[BEEF-vdW on rev-vdW-DF2 geometries] (110) face of bare tantalum, ordered monolayer of the phosphonic acid C6H2F5O3P (R-PO(OH)2 → RPO3H* + ½ H2, R = pentafluorophenyl), 3.26 molecules/nm², 2 per cell (remark: this kind of calculation missed its lab check; such changes were mostly too negative): change in work function after coating (Δφ) = -1.07 eV
[BEEF-vdW on rev-vdW-DF2 geometries] clean monoclinic WO3(001), ordered monolayer of the carboxylic acid C7H5F9O2 (R-COOH → RCOO* + H*, R = 1H,1H,2H,2H-perfluorohexyl, H* on a surface anion), 3.69 molecules/nm², 2 per cell (remark: this kind of calculation missed its lab check; such changes were mostly too negative; protons moved, so the layer isn't quite the equation's product): work function change upon coating (vacuum level shift, no band bending) = -0.62 eV
[optB88-vdW on rev-vdW-DF2 geometries] bare (100) surface of ZrN, ordered monolayer of the thiol C6H6S (R-SH → RS* + ½ H2, R = phenyl), 3.82 molecules/nm², 2 per cell (remark: this kind of calculation missed its lab check; such changes were mostly too negative; noisy by about 0.05 eV): change in work function after coating (Δφ) = 1.01 eV
[optB88-vdW on rev-vdW-DF2 geometries] (111) face of bare iridium, ordered monolayer of the amine C10H6F17N (R-NH2 → RNH2*, R = 1H,1H,2H,2H-perfluorodecyl), 3.14 molecules/nm², 2 per cell (remark: this kind of calculation missed its lab check; such changes were mostly too negative; noisy by about 0.05 eV): change in work function after coating (Δφ) = -1.67 eV
[r2SCAN+rVV10 on rev-vdW-DF2 geometries] (111) face of bare nickel, ordered monolayer of the alkyne C20H38 (R-C≡CH → RCC* + ½ H2, R = octadecyl), 3.85 molecules/nm², 1 per cell (remark: this kind of calculation missed its lab check; such changes were mostly too negative): change in work function after coating (Δφ) = -1.25 eV